Simulation summary

At the r²SCAN with spin–orbit coupling level, orthorhombic InLaBa2Se5 [Cmc2_1] shows a r2SCAN gap with the coupling of 1.40 eV.
At the r²SCAN with spin–orbit coupling level, monoclinic cesium peroxydisulfate [P2_1/c] shows a r2SCAN gap with the coupling of 4.58 eV.
At the r²SCAN with spin–orbit coupling level, cubic ordered K0.875Li0.125Si [Pa-3] shows a r2SCAN gap with the coupling of 2.07 eV.
According to r²SCAN with spin–orbit coupling, triclinic PtB2S4O16 [P-1] has a r2SCAN gap with the coupling of 2.71 eV.